formula, space group, theory, result
BaBeSi2Te6, P1, HSEsol, calculated band gap 1.90 eV
α-CuInSe₂, -, r2SCAN meta-GGA, magnetic moment 0.00 μB/atom